Calculated properties

cubic HfPdAuAl [F4̄3m] by r2SCAN meta-GGA → heat of formation -0.69 eV atom⁻¹
monoclinic Sr₂YScAg₄Zn₄ [C2/m], applied [001]–[010] shear of +3.38% by r2SCAN meta-GGA → density of states within about 0.4 eV of the Fermi energy 0.703 states/eV per atom, strain energy Es 1.506 meV atom⁻¹, tangential stress 0.609 GPa
orthorhombic Ti₃Co₃RuAl [C222₁] by CHGNet 0.3.0 (machine-learned potential) → mean atomic volume 13.3 Å³/atom
triclinic C₈H₂₄N₆NiO₄ [P1̄] by rVV10 (remark: doubtful) → direction-averaged hole mass mh (harmonic mean) 3.685 mₑ